Computed values

We ran r²SCAN on the (010) surface of AgCu2AuSn2 (space group Cmcm) (6.3 Å film) and found that its mean nearest-neighbor separation is 2.675 angstrom, its z_max − z_min of the slab's atomic positions is 3.683 angstrom and its smallest interatomic separation is 2.604 angstrom. We ran HSE06 on the (1 1 0) facet of Na2LiRhH6 (space group Fm-3m) (d_slab = 5.1 Å) and found that its EA is 1.66 eV. We ran optB86b-vdW+U on Tl2VCl3F3 (space group Fmm2) and found that its magnetization M is 0.11 μB/atom. When an I substitutional on Se (I_{Se}) (site 1 of 3) in ordered SiS0.5Se1.5 (space group Cm) (1 of 24 replaced) is calculated with r2SCAN+D4, the calculated widest gap in the density of states around E_F is 1.672 eV and the calculated energy gap between occupied and unoccupied states is 0.390 eV. We ran PBEsol on a neutral Cu-on-Al antisite (next to 5 Al, 5 Co and 4 Cu) in Co2Cu2Al3 (space group I4mm) (35-atom cell) and found that its mean outward displacement of first-shell atoms from the defect site is -0.008 angstrom and its largest host-atom relaxation distance is 0.069 angstrom. We ran PBEsol on the (0 1 0) facet of Ba2InPbP (space group P21/m) (d_slab = 4.7 Å) and found that its EA is 2.25 eV. When the (0 0 1) facet of cobalt tellurite (CoTeO3) (space group Pnma) (d_slab = 5.3 Å) is calculated with PBEsol (remark: not the ground state; doubtful), the surface energy per unit area is 0.21 J/m2. We ran rVV10 on an ultrathin sheet of Pt3TeS2Se3 (space group Cm) (N = 3 layers) (remark: doubtful) and found that its VBM depth below vacuum is 4.79 eV. When a Hg substitutional on Zn (Hg_{Zn}) in ScAuZnIn (space group F-43m) (1 of 8 replaced) is calculated with optPBE-vdW, the density of states within about 0.4 eV of the Fermi energy is 0.367 states/eV per atom. We ran PET-OMAD-S (machine-learned potential) on LaIrAl (space group Pnma) and found that its Hill-averaged shear modulus G_H is 20.19 GPa, its modulus of elasticity (Hill average) is 56.78 GPa, its Voigt-Reuss-Hill Poisson ratio ν_VRH is 0.406, its longitudinal wave speed c_L in a polycrystal is 3.633 km/s, its v_t (polycrystal) is 1.445 km/s and its Debye temperature from elastic constants is 178.1 K. When a Ge substitutional on Al (Ge_{Al}) in Y4RhAl (space group F-43m) (1 of 4 replaced) is calculated with r²SCAN, the density of states within about 0.4 eV of the Fermi energy is 0.772 states/eV per atom. When the (110) surface of Al2CS (space group I-42d) (7.1 Å film) is calculated with HISS, the VBM depth below vacuum is 5.98 eV. We ran r²SCAN on an ultrathin sheet of AlBiSe (space group P21/m) (1L) and found that its VBM depth below vacuum is 4.49 eV. When TaMnPt2 (space group I4/mmm) is calculated with PET-OMat-S (machine-learned potential), the E_f is -0.59 eV atom⁻¹. We ran PBEsol on Cl substituting for O in ScO (space group P63/mmc) (1 in 18) and found that its substitution energy is 5.34 eV. We ran r²SCAN on a Cd substitutional on Al (Cd_{Al}) in GaAl2C (space group P63/mmc) (1 of 36 replaced) and found that its substitution energy is 2.49 eV. We ran optB88-vdW on the (1 1 0) facet of Ti2MoAu (space group Fm-3m) (d_slab = 8.9 Å) and found that its density of states within about 0.2 eV of the Fermi energy is 0.946 states/eV per atom. We ran vdW-DF-cx on the (1 1 0) facet of BeZnTe2 (space group I-42d) (d_slab = 10.3 Å) and found that its VBM depth below vacuum is 5.34 eV. When Mn substituting for Fe (next to 8 Fe) in Fe5Si3 (space group Im-3m) (10% Mn) is calculated with WC, the density of states within about 0.4 eV of the Fermi energy is 0.540 states/eV per atom, the spin polarization near the Fermi level is 41.49 %, the total spin moment per cell is 6.881 μ_B and the max. atomic spin moment m_s is 2.599 μ_B. When NbMo2Pt (space group P42/mmc) is calculated with PBEsol, the density of states within about 0.4 eV of the Fermi energy is 1.107 states/eV per atom. When a neutral Rh antisite on the Pd site (Rh_{Pd}) (next to 6 Pd and 6 Rh) in Rh2Pd7 (space group P-31m) (27-atom simulation cell) is calculated with HSE06, the density of states within about 0.4 eV of the Fermi energy is 1.219 states/eV per atom. We ran r²SCAN on VHf3NbC5 (space group Imm2) and found that its mean atomic volume is 11.5 Å3/atom. When a neutral H interstitial in Au3Cu5Sn8 (space group P-3m1) (48-atom cell) is calculated with r²SCAN, the largest host-atom relaxation distance is 0.239 angstrom. We ran HSE06 on the (1 0 0) facet of YPd2Zn4 (space group P42/mnm) (d_slab = 11.0 Å) (remark: doubtful: it includes the strain energy of another functional's geometry) and found that its surface energy per unit area is 1.47 J/m2.